First-principles data

| Compound | Symmetry | Case | Method | Result |
|---|---|---|---|---|
| ordered Sn0.5Si0.5C4 | P1, triclinic | P1 ordered phase, 80% dissimilar pairs | DFT-PBEsol | largest normal-mode wavenumber at the simulation cell's Brillouin-zone center 1140 cm^-1; relative energy E_rel (reference: Cm ordering) 15.76 meV atom⁻¹ |
| NbW3S8 | P-6m2, hexagonal | - | GFN1-xTB (tight binding) | volume 16.9 Å3/atom |
| tetragonal strontium hafnium oxide | I4/mcm, tetragonal | - | DFT-r2SCAN | volume 13.6 Å3/atom |
| WMoGe2Si2 | Cm, monoclinic | -3% biaxial strain parallel to (010) | DFT-PBE | volume 13.9 Å3/atom |